Computed values

At the r2SCAN level, a neutral In vacancy in InHf3N2 (P63/mmc) (In-rich) shows an energy of formation of 2.95 eV.

At the r2SCAN+U level, the v_O^{0} defect in tetragonal V4CaO9 (P4/n, #85) (8g (0.0, 0.32, 0.56), oxygen-rich growth) shows an energy of formation of 4.89 eV.

At the r2SCAN level, the V_Pb^{0} defect in monoclinic Ti2PbO6 (C2/m, #12) (Pb-rich) shows an energy of formation of 6.46 eV.

According to r2SCAN, the V_Au^{0} defect in tetragonal PbAu2Y2 (P4_2/mnm, #136) (Au-rich) has an energy of formation of 1.63 eV.

At the r2SCAN level, the V_Se^{0} defect in monoclinic Sc5Se6 (C2/m, #12) (4i, frac. coords. 0.25 0 0.75, μ_Se at the Se-rich limit) shows an energy of formation of 4.41 eV.

According to r2SCAN, the V_O^{0} defect in orthorhombic ScYO3 (Pnma, #62) (8d site (0.19, 0.57, 0.69), O-rich conditions) has an energy of formation of 7.01 eV.

At the r2SCAN level, the V_Sr^{0} defect in orthorhombic SnSrO3 (Pnma, #62) (Sr-rich) shows an energy of formation of 10.20 eV.

At the r2SCAN level, the V_Sc^{0} defect in cubic Sc3SeS3 (I4_132, #214) (Sc-rich) shows an energy of formation of 2.52 eV.